1. elementary step CCCH2CH2C(O)O* + O* → CCCH2CHC(O)O* + OH* on Ir(100): r²SCAN+rVV10//rev-vdW-DF2 (remark: not checked against measurements) energy change of the surface reaction, each species adsorbed on its own -0.18 eV
2. ring-opening reaction of cyclo[CCH(O)CH2CH2CCHCHCH]* to adsorbed CHCHCCH(O)CH2CH2CCH over Rh(100): rev-vdW-DF2 (remark: not checked against measurements) energy change of the surface reaction, each species adsorbed on its own -0.51 eV